PBEsol gives ordered Ga$_{0.5}$Al$_{0.5}$N (space group P4/mmm) (on the lattice of ScAlN2) an average nearest-neighbour interatomic distance of 2.147 Å and a ⟨d$_{NN}$⟩ (Ga site, 6-fold coordination) of 2.151 Å. PBEsol predicts that vanadium diantimonide (VSb$_2$) (space group I4/mcm) (on the lattice of TiSb2) has an average nearest-neighbour interatomic distance of 2.873 Å and a ⟨d$_{NN}$⟩ (V site, 10-fold coordination) of 2.876 Å. PBEsol gives ordered In$_{0.5}$Ga$_{0.5}$N (space group P3m1) (-3% biaxial strain in the (0001) plane, other dimensions held) an average nearest-neighbour interatomic distance of 1.957 Å, a d$_{min}$(In–first shell) of 2.066 Å and a distance from In to its farthest first-shell neighbor of 2.128 Å. PBEsol gives cubic boron monoarsenide (space group F-43m) (+2.4% biaxial strain in the (110) plane, other dimensions held) an average nearest-neighbour interatomic distance of 2.092 Å, a d$_{min}$(As–first shell) of 2.092 Å and a distance from As to its farthest first-shell neighbor of 2.115 Å. PBEsol predicts that Ga$_2$Y (space group P6/mmm) (-2.25% biaxial strain in the (11-20) plane, other dimensions held) has an average nearest-neighbour interatomic distance of 2.597 Å, a d$_{min}$(Ga–first shell) of 2.364 Å and a distance from Ga to its farthest first-shell neighbor of 2.380 Å. PBEsol predicts that CuYO2 (space group P63/mmc) (on the lattice of CuInO2) has an average nearest-neighbour interatomic distance of 1.895 Å and a ⟨d$_{NN}$⟩ (Y site, 6-fold coordination) of 2.201 Å. PBEsol gives NbGa3 (space group I4/mmm) (on the lattice of NbAl3) an average nearest-neighbour interatomic distance of 2.703 Å and a ⟨d$_{NN}$⟩ (Ga site, 12-fold coordination) of 2.815 Å. PBEsol predicts that SnCu$_3$ (space group Pm-3m) (on the lattice of Pt3Sn) has an average nearest-neighbour interatomic distance of 2.832 Å and a ⟨d$_{NN}$⟩ (Cu site, 12-fold coordination) of 2.832 Å. PBEsol gives InBPSb (space group R3m) (+3% biaxial strain in the (0001) plane, other dimensions held) an average nearest-neighbour interatomic distance of 2.219 Å, a d$_{min}$(P–first shell) of 1.959 Å and a distance from P to its farthest first-shell neighbor of 1.959 Å. PBEsol predicts that CuInO$_2$ (space group R-3m) (on the lattice of ScCuO2) has an average nearest-neighbour interatomic distance of 1.867 Å and a ⟨d$_{NN}$⟩ (In site, 6-fold coordination) of 2.122 Å. r²SCAN predicts that Ta$_2$VC$_3$ (space group P-3m1) (on the lattice of ZrTa2C3) has an average nearest-neighbour interatomic distance of 2.259 Å and a ⟨d$_{NN}$⟩ (V site, 6-fold coordination) of 2.242 Å. PBEsol gives barium hydride iodide (BaHI) (space group P4/nmm) (on the lattice of BaFI) an average nearest-neighbour interatomic distance of 2.951 Å and a ⟨d$_{NN}$⟩ (H site, 4-fold coordination) of 2.672 Å.